Calculated properties

DFT (PBEsol) run on NbMoAs4 [P2/m, No. 10], +1.5% shear strain between [010] and [001] finished: DOS within ~0.4 eV of EF = 0.360 states/eV per atom, strain energy per atom = 1.436 meV per atom, shear stress τ = 1.790 GPa
DFT (r2SCAN) run on CoAg6Al [P4/mmm] finished: DOS within ~0.4 eV of EF = 0.326 states/eV per atom, highest spin moment of any atom = 1.989 μB
DFT (r2SCAN) run on Ag6BiSbO8 [R3], on the lattice of Ag6BiAsO8 finished: DOS within ~0.4 eV of EF = 0.319 states/eV per atom
hybrid DFT (HSE06) run on In2Pb3S3Te3 [R3m, No. 160] finished: DOS within ~0.4 eV of EF = 0.213 states/eV per atom